amorphous SiO2 between W(110) electrodes with 1.8 more O per nm², W atom (bonded to 1 O at 2.02 Å and 10 W at 2.67 to 3.21 Å; bonded to the added O; 4.4 Å into the electrode from the electrode's other outer plane) at interstitial O (3.6 Å into the electrode from the electrode's outer plane) in a stack | r²SCAN ΔSCF (remark: atoms' shifts narrowly missed their lab check; one small model of the interface; the stack has a lower, rebuilt form) | XPS binding-energy shift of W 4f from the same atom's defect-free value 0.21 eV
W(001)/o-Hf0.5Zr0.5O2/W(001) heterostructure with excess O at an areal density of 6.0 nm⁻², W atom (bonded to 2 O at 2.07 to 2.20 Å and 6 W at 2.52 to 3.19 Å; 2.1 Å from the defect's centre; in the electrode's outer plane that the polarization points away from) at an O vacancy (1.4 Å outside the electrode's outer plane that the polarization points away from) in a stack | PBEsol ΔSCF on r²SCAN geometries (remark: atoms' shifts narrowly missed their lab check; one small model of the interface; the stack has a lower, rebuilt form; atoms move off their sites; the defect has rebonded away from its first site) | XPS binding-energy shift of W 4f from the same atom's defect-free value -0.08 eV | W 4f binding-energy shift excluding final-state screening, vs. the same atom with no defect -0.01 eV | final-state term of ΔE_B(W 4f) relative to the same atom in the defect-free model -0.07 eV
2H-WSe2 (P63/mmc), N on Se's site next to Nb on W's site, 2H polytype, at the measured lattice, charge 0, atom: W with 1 N at 1.99 Å and 5 Se at 2.53 to 2.55 Å, 2.0 Å from the defect | HSE06 ΔSCF on r²SCAN geometries (remark: such values missed their lab check, which had only other elements) | W 4f binding energy shift with respect to the pristine bulk 0.04 eV
monoclinic HfO2(010) between W(110) electrodes, W atom (bonded to 1 O at 2.31 Å and 10 W at 2.58 to 3.25 Å; bonded to the added O; 2.2 Å into the electrode from the electrode's outer plane) at interstitial O (2.5 Å into the electrode from the electrode's outer plane) in a stack | PBEsol ΔSCF on r²SCAN geometries (remark: atoms' shifts narrowly missed their lab check; one small model of the interface) | XPS binding-energy shift of W 4f from the same atom's defect-free value 0.26 eV | W 4f binding-energy shift excluding final-state screening, vs. the same atom with no defect 0.34 eV | final-state term of ΔE_B(W 4f) relative to the same atom in the defect-free model -0.08 eV